DFT results

crystal; symmetry; case; method; ΔE_sub [eV]
WZr3N6; Cmc21; vanadium incorporated on the W sublattice, site fraction 1/4; r2SCAN; 0.29